First-principles data

1. Pd8Zn3P2 (Cmmm), (010) facet, 12.7 Å thick layer: r2SCAN meta-GGA workfunction 5.1 eV